First-principles data

With WC, we obtain for L12 Pd3Pt (lattice parameters set to Pd3Fe values) a N(E) within ~0.2 eV of EF of 1.873 states/eV per atom and an average electron speed at the Fermi level of 2.823 10⁵ m/s.